D023 MgAg3
functional: r²SCAN
plasma energy: 7.46 eV
root mean square (RMS) electron velocity on the Fermi surface: 12.8 ×10⁵ m/s
product of resistivity and mean free path: 11.8 ×10⁻¹⁶ Ω m²
smallest intraband plasma frequency: 6.20 eV
maximum plasma frequency: 8.02 eV
ρλ along the most favorable axis: 10.4 ×10⁻¹⁶ Ω m²

hexagonal SrPd3Ga2 (space group P6/mmm, #191)
functional: r²SCAN
plasma energy: 4.90 eV
root mean square (RMS) electron velocity on the Fermi surface: 9.62 ×10⁵ m/s
product of resistivity and mean free path: 22.0 ×10⁻¹⁶ Ω m²
smallest intraband plasma frequency: 2.37 eV
maximum plasma frequency: 7.80 eV
ρλ along the most favorable axis: 9.38 ×10⁻¹⁶ Ω m²

Sc2Ru2Si2C (space group C2/m)
functional: r²SCAN
plasma energy: 3.05 eV
root mean square (RMS) electron velocity on the Fermi surface: 3.30 ×10⁵ m/s
product of resistivity and mean free path: 20.0 ×10⁻¹⁶ Ω m²
smallest intraband plasma frequency: 2.69 eV
maximum plasma frequency: 3.47 eV
ρλ along the most favorable axis: 16.3 ×10⁻¹⁶ Ω m²

rhombohedral CaLa2Co9 (space group R-3m, #166)
functional: r²SCAN
plasma energy: 2.97 eV
root mean square (RMS) electron velocity on the Fermi surface: 2.77 ×10⁵ m/s
product of resistivity and mean free path: 18.0 ×10⁻¹⁶ Ω m²
smallest intraband plasma frequency: 2.63 eV
maximum plasma frequency: 3.13 eV
ρλ along the most favorable axis: 14.9 ×10⁻¹⁶ Ω m²

Sc2TaRu3 (space group P4/mmm)
functional: r²SCAN
plasma energy: 5.03 eV
root mean square (RMS) electron velocity on the Fermi surface: 7.76 ×10⁵ m/s
product of resistivity and mean free path: 15.5 ×10⁻¹⁶ Ω m²
smallest intraband plasma frequency: 4.38 eV
maximum plasma frequency: 5.32 eV
ρλ along the most favorable axis: 13.6 ×10⁻¹⁶ Ω m²

GaAl2Ge (space group R3m)
functional: r²SCAN
plasma energy: 6.75 eV
root mean square (RMS) electron velocity on the Fermi surface: 12.0 ×10⁵ m/s
product of resistivity and mean free path: 13.4 ×10⁻¹⁶ Ω m²
smallest intraband plasma frequency: 6.34 eV
maximum plasma frequency: 6.94 eV
ρλ along the most favorable axis: 12.9 ×10⁻¹⁶ Ω m²

monoclinic La6SnSb5 (space group C2/m, #12)
functional: r2SCAN+rVV10
plasma energy: 2.40 eV
root mean square (RMS) electron velocity on the Fermi surface: 3.73 ×10⁵ m/s
product of resistivity and mean free path: 34.6 ×10⁻¹⁶ Ω m²
smallest intraband plasma frequency: 2.32 eV
maximum plasma frequency: 2.49 eV
ρλ along the most favorable axis: 31.7 ×10⁻¹⁶ Ω m²

tetragonal CaCo4Sn4Ge2 (space group I-42m, #121)
functional: r²SCAN
plasma energy: 2.70 eV
root mean square (RMS) electron velocity on the Fermi surface: 3.40 ×10⁵ m/s
product of resistivity and mean free path: 24.5 ×10⁻¹⁶ Ω m²
smallest intraband plasma frequency: 2.11 eV
maximum plasma frequency: 2.96 eV
ρλ along the most favorable axis: 20.9 ×10⁻¹⁶ Ω m²

Mg3Ag4In (space group P4/mmm)
functional: r²SCAN
plasma energy: 7.54 eV
root mean square (RMS) electron velocity on the Fermi surface: 13.1 ×10⁵ m/s
product of resistivity and mean free path: 11.5 ×10⁻¹⁶ Ω m²
smallest intraband plasma frequency: 7.32 eV
maximum plasma frequency: 7.64 eV
ρλ along the most favorable axis: 11.2 ×10⁻¹⁶ Ω m²

Fe2Pd2Au (space group C2/m)
functional: r²SCAN
plasma energy: 5.74 eV
root mean square (RMS) electron velocity on the Fermi surface: 6.07 ×10⁵ m/s
product of resistivity and mean free path: 11.9 ×10⁻¹⁶ Ω m²
smallest intraband plasma frequency: 5.66 eV
maximum plasma frequency: 5.82 eV
ρλ along the most favorable axis: 11.3 ×10⁻¹⁶ Ω m²

tetragonal TiNi12Sn3 (space group P4/mmm, #123)
functional: r²SCAN
plasma energy: 1.99 eV
root mean square (RMS) electron velocity on the Fermi surface: 1.98 ×10⁵ m/s
product of resistivity and mean free path: 29.2 ×10⁻¹⁶ Ω m²
smallest intraband plasma frequency: 1.74 eV
maximum plasma frequency: 2.11 eV
ρλ along the most favorable axis: 26.8 ×10⁻¹⁶ Ω m²

monoclinic Li2CeFeH8 (space group P2/m, #10)
functional: r²SCAN
plasma energy: 0.49 eV
root mean square (RMS) electron velocity on the Fermi surface: 0.75 ×10⁵ m/s
product of resistivity and mean free path: 221 ×10⁻¹⁶ Ω m²
smallest intraband plasma frequency: 0.24 eV
maximum plasma frequency: 0.62 eV
ρλ along the most favorable axis: 142 ×10⁻¹⁶ Ω m²

Zr3O2 (space group R-3c)
functional: r²SCAN
plasma energy: 1.63 eV
root mean square (RMS) electron velocity on the Fermi surface: 3.04 ×10⁵ m/s
product of resistivity and mean free path: 60.2 ×10⁻¹⁶ Ω m²
smallest intraband plasma frequency: 1.46 eV
maximum plasma frequency: 1.92 eV
ρλ along the most favorable axis: 42.5 ×10⁻¹⁶ Ω m²

monoclinic Y3MgNi (space group P21/m, #11)
functional: r²SCAN
plasma energy: 1.62 eV
root mean square (RMS) electron velocity on the Fermi surface: 2.08 ×10⁵ m/s
product of resistivity and mean free path: 43.1 ×10⁻¹⁶ Ω m²
smallest intraband plasma frequency: 1.22 eV
maximum plasma frequency: 1.94 eV
ρλ along the most favorable axis: 34.1 ×10⁻¹⁶ Ω m²

monoclinic Sc2Cr4Co3C3 (space group C2/c, #15)
functional: r²SCAN
plasma energy: 2.36 eV
root mean square (RMS) electron velocity on the Fermi surface: 1.89 ×10⁵ m/s
product of resistivity and mean free path: 18.1 ×10⁻¹⁶ Ω m²
smallest intraband plasma frequency: 1.29 eV
maximum plasma frequency: 2.81 eV
ρλ along the most favorable axis: 13.1 ×10⁻¹⁶ Ω m²

tetragonal Hf4CoGa (space group I422, #97)
functional: r²SCAN
plasma energy: 2.78 eV
root mean square (RMS) electron velocity on the Fermi surface: 2.87 ×10⁵ m/s
product of resistivity and mean free path: 20.4 ×10⁻¹⁶ Ω m²
smallest intraband plasma frequency: 1.82 eV
maximum plasma frequency: 4.08 eV
ρλ along the most favorable axis: 10.1 ×10⁻¹⁶ Ω m²

orthorhombic La6AlGe2 (space group Immm, #71)
functional: r²SCAN
plasma energy: 1.51 eV
root mean square (RMS) electron velocity on the Fermi surface: 2.15 ×10⁵ m/s
product of resistivity and mean free path: 50.9 ×10⁻¹⁶ Ω m²
smallest intraband plasma frequency: 1.10 eV
maximum plasma frequency: 1.89 eV
ρλ along the most favorable axis: 35.5 ×10⁻¹⁶ Ω m²

hexagonal Sc3RhAl3Si2 (space group P-62m, #189)
functional: r²SCAN
plasma energy: 2.77 eV
root mean square (RMS) electron velocity on the Fermi surface: 4.08 ×10⁵ m/s
product of resistivity and mean free path: 27.6 ×10⁻¹⁶ Ω m²
smallest intraband plasma frequency: 2.76 eV
maximum plasma frequency: 2.80 eV
ρλ along the most favorable axis: 23.9 ×10⁻¹⁶ Ω m²

tetragonal ScMnNiSi2 (space group I-4m2, #119)
functional: r²SCAN
plasma energy: 1.93 eV
root mean square (RMS) electron velocity on the Fermi surface: 2.07 ×10⁵ m/s
product of resistivity and mean free path: 31.2 ×10⁻¹⁶ Ω m²
smallest intraband plasma frequency: 1.79 eV
maximum plasma frequency: 2.17 eV
ρλ along the most favorable axis: 24.7 ×10⁻¹⁶ Ω m²

tetragonal RaTc2P2 (space group I4/mmm, #139)
functional: r²SCAN
plasma energy: 3.92 eV
root mean square (RMS) electron velocity on the Fermi surface: 4.58 ×10⁵ m/s
product of resistivity and mean free path: 15.2 ×10⁻¹⁶ Ω m²
smallest intraband plasma frequency: 1.95 eV
maximum plasma frequency: 4.59 eV
ρλ along the most favorable axis: 11.1 ×10⁻¹⁶ Ω m²

tetragonal La12In3Al (space group P4/mmm, #123)
functional: r²SCAN
plasma energy: 3.31 eV
root mean square (RMS) electron velocity on the Fermi surface: 3.22 ×10⁵ m/s
product of resistivity and mean free path: 16.0 ×10⁻¹⁶ Ω m²
smallest intraband plasma frequency: 3.19 eV
maximum plasma frequency: 3.37 eV
ρλ along the most favorable axis: 15.3 ×10⁻¹⁶ Ω m²

orthorhombic Ca2Ni3B6 (space group Cmmm, #65)
functional: r²SCAN
plasma energy: 3.53 eV
root mean square (RMS) electron velocity on the Fermi surface: 4.33 ×10⁵ m/s
product of resistivity and mean free path: 18.4 ×10⁻¹⁶ Ω m²
smallest intraband plasma frequency: 2.98 eV
maximum plasma frequency: 3.96 eV
ρλ along the most favorable axis: 14.9 ×10⁻¹⁶ Ω m²

monoclinic CoRh3As4 (space group Pm, #6)
functional: r²SCAN
plasma energy: 3.08 eV
root mean square (RMS) electron velocity on the Fermi surface: 4.38 ×10⁵ m/s
product of resistivity and mean free path: 24.2 ×10⁻¹⁶ Ω m²
smallest intraband plasma frequency: 2.14 eV
maximum plasma frequency: 4.02 eV
ρλ along the most favorable axis: 14.2 ×10⁻¹⁶ Ω m²

orthorhombic BaNiSi2 (space group Pmmn, #59)
functional: r²SCAN
plasma energy: 3.70 eV
root mean square (RMS) electron velocity on the Fermi surface: 5.32 ×10⁵ m/s
product of resistivity and mean free path: 20.3 ×10⁻¹⁶ Ω m²
smallest intraband plasma frequency: 1.04 eV
maximum plasma frequency: 4.75 eV
ρλ along the most favorable axis: 12.4 ×10⁻¹⁶ Ω m²

orthorhombic V4MoRu3 (space group Pmmm, #47)
functional: r²SCAN
plasma energy: 4.77 eV
root mean square (RMS) electron velocity on the Fermi surface: 3.60 ×10⁵ m/s
product of resistivity and mean free path: 8.84 ×10⁻¹⁶ Ω m²
smallest intraband plasma frequency: 4.07 eV
maximum plasma frequency: 5.13 eV
ρλ along the most favorable axis: 7.66 ×10⁻¹⁶ Ω m²

LaAuAl3 (space group I4mm)
functional: r²SCAN
plasma energy: 4.15 eV
root mean square (RMS) electron velocity on the Fermi surface: 7.65 ×10⁵ m/s
product of resistivity and mean free path: 22.8 ×10⁻¹⁶ Ω m²
smallest intraband plasma frequency: 3.95 eV
maximum plasma frequency: 4.24 eV
ρλ along the most favorable axis: 22.6 ×10⁻¹⁶ Ω m²

monoclinic HfZr2Pd4As4 (space group Pm, #6)
functional: r²SCAN
plasma energy: 0.98 eV
root mean square (RMS) electron velocity on the Fermi surface: 2.59 ×10⁵ m/s
product of resistivity and mean free path: 145 ×10⁻¹⁶ Ω m²
smallest intraband plasma frequency: 0.74 eV
maximum plasma frequency: 1.11 eV
ρλ along the most favorable axis: 98.9 ×10⁻¹⁶ Ω m²

Ba4SiTeI2 (space group P2/m)
functional: r2SCAN+rVV10
plasma energy: 0.20 eV
root mean square (RMS) electron velocity on the Fermi surface: 1.67 ×10⁵ m/s
smallest intraband plasma frequency: 0.10 eV
maximum plasma frequency: 0.27 eV

tetragonal ThCu4Al8 (space group I4/mmm, #139)
functional: r²SCAN
plasma energy: 4.28 eV
root mean square (RMS) electron velocity on the Fermi surface: 5.49 ×10⁵ m/s
product of resistivity and mean free path: 15.9 ×10⁻¹⁶ Ω m²
smallest intraband plasma frequency: 4.22 eV
maximum plasma frequency: 4.40 eV
ρλ along the most favorable axis: 14.3 ×10⁻¹⁶ Ω m²

orthorhombic FeNi6Zn5 (space group Cmmm, #65)
functional: r²SCAN
plasma energy: 3.62 eV
root mean square (RMS) electron velocity on the Fermi surface: 4.07 ×10⁵ m/s
product of resistivity and mean free path: 16.9 ×10⁻¹⁶ Ω m²
smallest intraband plasma frequency: 2.88 eV
maximum plasma frequency: 4.60 eV
ρλ along the most favorable axis: 11.0 ×10⁻¹⁶ Ω m²

rhombohedral La4Zn3Al (space group R-3m, #166)
functional: r²SCAN
plasma energy: 3.46 eV
root mean square (RMS) electron velocity on the Fermi surface: 3.32 ×10⁵ m/s
product of resistivity and mean free path: 15.9 ×10⁻¹⁶ Ω m²
smallest intraband plasma frequency: 3.22 eV
maximum plasma frequency: 3.57 eV
ρλ along the most favorable axis: 14.9 ×10⁻¹⁶ Ω m²

ZnIn4Ga (space group I422)
functional: r²SCAN
plasma energy: 8.26 eV
root mean square (RMS) electron velocity on the Fermi surface: 12.2 ×10⁵ m/s
product of resistivity and mean free path: 9.21 ×10⁻¹⁶ Ω m²
smallest intraband plasma frequency: 8.21 eV
maximum plasma frequency: 8.36 eV
ρλ along the most favorable axis: 9.10 ×10⁻¹⁶ Ω m²